Computed values

r2SCAN predicts that nitrogen substituting for oxygen near the interface of amorphous HfO₂ on amorphous InGaZn₄O₇ (6.5 Å from interface 2 in a-InGaZn₄O₇, coordinated by 1 Ga, 1 In and 2 Zn) (remark: one site in one model; a metastable level in HSE06; the glass itself may hold the carrier; the same calculation in HSE06 missed its lab check) has a transition level above valence band of amorphous InGaZn4O7 (0/-1) of 0.72 eV.